First-principles data

Cr2GaSe4 [Fd-3m], neutral Se interstitial, 28-atom cell | DFT-LDA | DOS within ~0.4 eV of EF 0.320 states/eV per atom | spin polarization P close to the Fermi level 15.39 % | net spin magnetic moment per cell 24.49 μ_B | maximum spin magnetic moment on a single atom 3.382 μ_B
In₄NP₂As [Cm] | r²SCAN | E_form -0.2 eV per atom
GaAlTeSe [P3m1], neutral Li interstitial, 48-atom cell | HSE06+D3(BJ) | calculated largest energy gap near the Fermi level 1.177 eV | calculated HOMO-LUMO energy gap ΔEHL 0.000 eV
BeZn4Se3Te2 [Imm2], (100) surface, 6.1 Å film | HSE | calculated VBM–CBM gap 2.2 eV
Co₂Si (110) surface [Pnma], slab thickness = 4.4 Å | PBEsol+DMFT | long-time d-shell moment in the paramagnet (maximum over sites) 0.676 μ_B | largest instantaneous d-electron local moment 1.513 μ_B | mass enhancement m*/m 2.105
Mg₅Zn₄ [I4/mmm], In_{Zn} defect, substitution level 1/12 | HISS | DOS within ~0.4 eV of EF 0.291 states/eV per atom
InBi₃S₂SeTe₃ [Imm2] | MACE-MPA-0 (machine-learned potential) | max. Γ phonon freq. (computed cell) 203.2 1/cm
V₂Fe₅Pt [C222] | GGA-PBEsol (remark: doubtful) | ρ_calc 10.14 g/cc | average distance from each atom to its closest neighbor 2.496 Å | unit-cell parameter a 5.059 Å | b-axis length 7.342 Å | c 5.083 Å | average distance from Pt to its 12 nearest neighbors 2.569 Å
BaAgBi [P6̄m2], As_{Bi} defect, 12.5% As doping | GGA-PBEsol | DOS within ~0.4 eV of EF 0.271 states/eV per atom
Rb₂RhF₆ [P3̄m1] | HSE | calculated VBM–CBM gap 2.2 eV
Y₆RuI₁₀ [P1̄], Va_{Y}⁰ defect (site 2 of 3), 34 atoms per supercell | r²SCAN | calculated largest energy gap near the Fermi level 0.609 eV | calculated HOMO-LUMO energy gap ΔEHL 0.309 eV
HfZr₂MoC₄ (010) surface [C2/m], slab thickness = 8.1 Å | r²SCAN | workfunction 3.3 eV